First-principles data

r2SCAN with a full core hole predicts that an O atom (neighbours Ga at 1.82 Å (which has 4 O), Zn at 1.89 Å (3 O), In at 2.17 Å (6 O)) in amorphous InGaZnO4 (defect-free, quenched sample 3, 1 eV broadening, energy scale calibrated to ZnO's measured peak) (remark: such values missed their lab check; a learned potential made the glass) has an onset of the O K-edge absorption (where the cross-section reaches 0.25 Mb) of 532.22 eV, a centroid of the O K-edge absorption (over 528 to 548 eV) of 538.55 eV, a peak energy of the O K-edge absorption (1st of 3 peaks) of 534.5 eV, a peak energy of the O K-edge absorption (2nd of 3 peaks) of 537.6 eV and a peak energy of the O K-edge absorption (3rd of 3 peaks) of 544.7 eV.